First-principles data

crystal, symmetry, system, method, remark, site-projected net spin of p character (PAW sphere) [electrons]
α-Al2O3, R-3c, "Au on Al's site, charge -1, spin 1/2, about C1 symmetry, nucleus: O with 3 Al at 1.82 to 1.96 Å and 1 Au at 2.26 Å, 2.26 Å from the atom with the most spin", HSE06, -, 0.088
monoclinic Ga2O3, -, "Pd on the Ga site (Pd(Ga)), charge -1, spin 1, on the Ga site with 6 O at a mean 2.00 Å, about Cs symmetry, nucleus: O with 2 Ga at 1.79 Å and 1 Pd at 2.12 Å, 2.12 Å from the atom with the most spin", HSE06, -, 0.053
m-ZrO2, -, "N-Ge pair (N(O)–Ge(Zr)), charge 0, spin 1/2, on the O site with 3 Zr at a mean 2.09 Å, about C1 symmetry, nucleus: N with 1 Ge at 1.93 Å and 2 Zr at 2.25 to 2.28 Å, part of the defect and with the most spin", HSE06, this charge is never the stable one, 0.552
monoclinic HfO2, -, "Y-Ta pair (Y(Hf)–Ta(Hf)), charge +1, spin 1/2, about C1 symmetry, nucleus: O with 2 Hf at 2.14 to 2.15 Å and 1 Y at 2.37 Å, with the most spin", HSE06, -, 0.637